clean Si(100)-p(2×2) buckled-dimer surface after addition of 3.4 HF per nm², recoil ejection of H from the surface, kick along the outward normal to the H atom, which has 1 H-Si bond to the surface and lies 0.08 Å below the highest atom, 1.18 nm² cell at 0 K, one trajectory after a recoil of 3.698 eV | r2SCAN molecular dynamics | gain in potential energy (at 2.14 fs) 1.11 eV | gain in potential energy (at 4.97 fs) 2.52 eV | gain in potential energy (at 9.25 fs) 3.13 eV | gain in potential energy (at 15.4 fs) 3.38 eV